bixbyite In2O3, N(O)-Zn(In) associate, charge +2, spin 1, on the In site with 6 O at a mean 2.19 Å, about C1 symmetry, nucleus: In with 5 O at 2.10 to 2.17 Å, 2.64 Å from the atom with the most spin
functional: PBEsol on HSE06 geometries
¹¹⁵In nuclear quadrupole coupling constant: 204 MHz
Voronoi spin population of the atom: 0.022 electrons